Simulation summary

TiGeSi4N8 (Pm) was studied in DFT-r2SCAN, where its formation energy equals -1.10 eV/atom. Within DFT (LDA), L12 ScAl3 (Pm-3m) (+1.5% biaxial strain in the (001) plane) is found to have a volume of 16.7 Å³/atom. Within vdW-DF-C09, Fe9PtPd2 (P4/mmm) is found to have a calculated band gap of 0.00 eV. MgS (magnesium sulphide) (F-43m) (uniaxial strain ε = +0.75% along [111]) was studied in PBE+D3(BJ), where its calculated smallest direct gap equals 3.524 eV.